Calculated properties

Mo-doped Ag / DFT (r2SCAN) / change in stacking fault energy per unit solute concentration 0.958 mJ/m² per at.% / SFE of the pure metal 18.212 mJ/m² / solute misfit volume 1.727 Å^3